First-principles data

With r2SCAN+D3(BJ), we obtain for berndtite (S2Sn) [#164] a formation energy of -0.58 eV per atom. Experimentally, it has a formation enthalpy of -167 kJ/mol (298 K).
Calculations on Mo3S4Se2 [#8] with DFT (LDA) (remark: doubtful: it includes the strain energy of another functional's geometry) yield a formation energy of -0.96 eV per atom.
Calculations on Cs3I4La3Si2 [#9] with DFT (PBE) yield a formation energy of -0.94 eV per atom.
With DFT (LDA), we obtain for NiPtSi [#189] (remark: doubtful: it includes the strain energy of another functional's geometry) a formation energy of -0.59 eV per atom.
Calculations on a sheet of Sn2S3Se [Pm] (1 layer) with PBE+D3(BJ) yield a formation energy of -0.40 eV per atom.
Calculations on a sheet of SbNbSe4 [P2/m] (1 layer) with PBE+D3(BJ) yield a formation energy of -0.37 eV per atom.
With DFT (PBE), we obtain for Si2TiV [#71] (remark: doubtful: it includes the strain energy of another functional's geometry) a formation energy of -0.41 eV per atom.
Calculations on Al6AsP4Sb [#8] with PET-MAD-S 1.6 (machine-learned potential) yield a formation energy of -0.60 eV per atom.